{"compound": "rhombohedral Co20TaSe42", "space_group": "No. 148", "method": "r²SCAN+rVV10", "shear modulus of elasticity [GPa]": 24, "Young's modulus (Y) [GPa]": 63}
{"compound": "monoclinic Sc9Al4N6", "space_group": "No. 12", "method": "r2SCAN", "shear modulus of elasticity [GPa]": 96, "Young's modulus (Y) [GPa]": 234}
{"compound": "Zn5SnS6", "space_group": "C2/m", "method": "r²SCAN+rVV10", "shear modulus of elasticity [GPa]": 30, "Young's modulus (Y) [GPa]": 78}
{"compound": "monoclinic Pb2ZrO6", "space_group": "No. 14", "method": "r2SCAN", "shear modulus of elasticity [GPa]": 66, "Young's modulus (Y) [GPa]": 176}